First-principles data

clean InP(110), surface In atom (bonded to 3 P, and to O of the adsorbate; 0.4 Å below the adsorbate-free surface's top heavy atom) beside reacted H2O2 (split into O (on P) and H2O (on In)), areal coverage of 0.68 per square nanometer by r2SCAN+rVV10 (remark: other products may be lower) => shortest In–P bond 2.53 Å, longest In-P bond distance 2.55 Å, bond length between surface In and adsorbate O 2.25 Å